A surface Hf atom (bonded to 5 O and F, and to F of the adsorbate; 3.3 Å below the adsorbate-free surface's top heavy atom) beside intact adsorbed SiF4 on amorphous HfO₂ with 6.7 F atoms/nm² (adsorbed at a surface density of 0.84 × 10¹⁴ per cm²) was studied in r2SCAN+rVV10 (remark: one small patch, and a learned potential made the glass; the surface is metastable, as it has a lower form; a bond of the surface opens), where its smallest bonded Hf–O distance equals 1.97 angstrom, its Hf-O bond length (max) equals 2.38 angstrom, its interatomic distance between bonded Hf and F atoms equals 2.16 angstrom and its surface–adsorbate Hf–F bond length equals 2.15 angstrom.